Computed values

Calculations on Cs₂NaNbOF₅ in I4mm with r2SCAN meta-GGA yield an effective mass of electrons in the (001) plane of 28 m_0 and an electron effective mass along [001] of 14 m_0. With r2SCAN meta-GGA, we obtain for Pd₆GeBi₂ in Immm a magnitude of C_Q(Bi) of 277 MHz and a highest Bi NQR frequency of 42.6 MHz.